## SmNiSi2 (space group Cmcm)
r2SCAN results
resistivity ρa at room temperature: 17 μΩ·cm
ρb(300 K): 31 μΩ·cm
ρ (I ∥ c) at room temperature: 15 μΩ·cm